We ran DFT-r2SCAN on EuZn3In (I4mm) (remark: without LO-TO splitting) and found that its highest optical phonon frequency at Γ is 182 1/cm.